Simulation summary

Ag2Cr2SnS6 in No. 12 / MACE-MPA-0 (machine-learned potential) / E_f: -0.5 eV atom⁻¹